According to GGA-PBEsol, the (11$\bar{2}$0) surface plane of Ge$_{5}$SiC$_{2}$ (P3m1, No. 156) (7.2 Å thick film) has an ionisation energy of 4.69 eV.
At the GGA-PBE level, the (010) surface plane of InGa$_{2}$N$_{3}$ (Imm2, No. 44) (5.0 Å thick film) shows an ionisation energy of 5.81 eV.
According to HSE, a nanosheet of PbZnO$_{2}$ (P4mm, No. 99) (4 monolayers) (remark: doubtful) has an ionisation energy of 4.95 eV.
At the DFT-LDA level, a nanosheet of BN (boron nitride) (P$\bar{6}$m2, No. 187) (2 monolayers) (remark: doubtful) shows an ionisation energy of 6.26 eV.
At the GGA-PBE level, the (11$\bar{2}$0) surface plane of ScAlO$_{3}$ (scandium aluminate) (R3c, No. 161) (5.1 Å thick film) shows an ionisation energy of 6.42 eV.
At the GGA-PBE level, the (001) surface plane of monoclinic lithium sulfate (8.0 Å thick film) shows an ionisation energy of 6.97 eV.
At the GGA-PBE level, the (100) surface plane of rutile germanium dioxide (P4$_{2}$/mnm, No. 136) (11.1 Å thick film) shows an ionisation energy of 8.22 eV.
At the GGA-PBEsol level, the (11$\bar{2}$0) surface plane of InAl$_{2}$P$_{3}$ (P3m1, No. 156) (4.0 Å thick film) shows an ionisation energy of 5.84 eV.